* iridium tungsten oxide IrWO₅ (space group Amm2), +0.8% (001) biaxial strain: PBE DOS within ~0.2 eV of E_F 0.278 states/eV per atom, maximum atom-resolved spin moment 0.000 μB, energy relative to the unstrained structure 2.607 meV per atom, average of the two in-plane principal stresses (tension taken as positive) 4.243 GPa
* gold selenide AuSe₂ (space group Pnnm): r2SCAN DOS within ~0.2 eV of E_F 0.469 states/eV per atom
* SnSeTe (space group P6₃mc): LDA DOS within ~0.2 eV of E_F 0.567 states/eV per atom
* β-CdAu: LDA calculated VBM–CBM gap 0.00 eV
* Fe-Ni compound Fe₅Ni (space group Cmmm), at 7.5 GPa: PBEsol DOS within ~0.2 eV of E_F 1.151 states/eV per atom, spin polarization ratio near the Fermi energy -22.31 %, maximum atom-resolved spin moment 2.471 μB
* Al₇P₂As₅ (space group R3m): PET-OMat-S (machine-learned potential) VRH shear modulus G 41.37 GPa, Young's modulus (Voigt–Reuss–Hill average) 104.0 GPa, C11 133.7 GPa, C12 43.64 GPa, C13 35.54 GPa, C33 143.6 GPa
* TaSbCl (space group P3m1), at 2 GPa: PBE+D3(BJ) volume per atom 20.7 Å^3/atom
* Fe (space group I4/mmm), -2.4% (110) biaxial strain: r2SCAN calculated VBM–CBM gap 0.00 eV; vs experimental value: unstrained Fe (phase not stated): band gap 0 eV (a metal, no gap)